DFT results

rev-vdW-DF2//r²SCAN+rVV10 run on noncrystalline SiO₂ surface with 4.1 OH per 100 Å², etch step (*O)2SiCl2 + HCl(g) + H2O(g) → (*O)SiCl3 + *OH + H2O(g) (HCl breaking the Si-O back bond, with H2O as the proton's relay; once the site has reacted with 1 HCl), reacting Si: initial d(Si-O) = 1.60, 1.61 Å, d(Si-Cl) = 2.02, 2.04 Å, 1.61 Å bond broken, 1.45 nm² supercell (remark: r2SCAN+rVV10 missed its lab check on barriers; one patch of a glass that a learned potential made; one site of one small amorphous model; the surface is metastable, as it has a lower form) finished: forward barrier from the adsorbed state = 0.90 eV, relative TS energy (separated reactants = 0) = -0.31 eV, activation energy of the reverse reaction starting from the adsorbed products = 0.39 eV, overall activation energy (maximum energy rise from any state to any later state, desorption included) = 1.04 eV
ωB97M-V//r²SCAN+rVV10 run on Si(100)-(2×1) surface with every surface dimer terminated by one H per atom, etch step (*Si)2Si(OH)2 + H2O2(g) → (*Si)Si(OH)3 + *Si(OH) (H2O2 breaking the Si-Si back bond; once the site has reacted with 1 H2O), periodic surface cell, 1.18 nm² in area (remark: not checked against measurements) finished: reaction energy relative to the separated reactants = -5.13 eV
CCSD(T)//ωB97X-D3(BJ) run on GeClI₃ → GeI₃ + Cl (gas phase) (remark: not checked against measurements) finished: energy required to break the bond at T = 0 K = 3.51 eV
r²SCAN+rVV10 run on Mo(110), with half a layer of O in threefold hollows (2×1), Si atom (bonded to O and 3 C) of intact adsorbed SiMe3(OMe), coverage 0.89 per nm² (remark: at best metastable, as a reacted form is lower) finished: interatomic distance between bonded Si and O atoms = 1.73 angstrom, shortest Si–C bond length = 1.85 angstrom, length of the longest silicon–carbon bond = 1.86 angstrom, perpendicular height above the outermost heavy atom of the adsorbate-free substrate = 2.6 angstrom
r²SCAN + one-dimensional multiphonon theory with HSE06 coupling run on InGaZnO₄ (P2/m), zinc antisite on the gallium site (Zn_Ga), cation-ordered structure, total magnetic moment 1 μB for q = 0 and 0 μB for q = -1 (remark: other routes probably dominate; such values missed their lab check badly, and real capture can be far faster) finished: electron capture cross section by direct multiphonon emission at 300 K for the defect in charge state 0 = 2.9e-22 cm²
RPBE//rev-vdW-DF2 run on CH₃CH on Al/Co-terminated CoAl(110) (remark: the same calculation in rev-vdW-DF2 missed its lab check) finished: E_f (vs. CH₄(g), H₂(g)) = 1.98 eV
HISS run on O vacancy near the interface of orthorhombic Hf₀.₅Zr₀.₅O₂(100) on amorphous SiO₂, 3.0 Å into the orthorhombic Hf₀.₅Zr₀.₅O₂ layer from interface 1, coordinated by 2 Hf plus 2 Zr (remark: one site in one model; the same calculation in HSE06 missed its lab check) finished: trap level E_t(+1/0) referenced to E_V of orthorhombic Hf₀.₅Zr₀.₅O₂ = 4.85 eV, trap level E_t(0/-1) referenced to E_V of orthorhombic Hf₀.₅Zr₀.₅O₂ = 5.81 eV, trap level E_t(-1/-2) referenced to E_V of orthorhombic Hf₀.₅Zr₀.₅O₂ = 6.08 eV
optB88-vdW//rev-vdW-DF2 run on MoOBr₂ on a tetragonal MoSi₂(110) surface terminated by both Mo and Si atoms (remark: the same calculation in rev-vdW-DF2 missed its lab check) finished: adsorption energy ΔE_ads (exothermic negative) = -4.84 eV, reaction energy to form it from solid molybdenum and gaseous HBr, H₂O and H₂ = -4.22 eV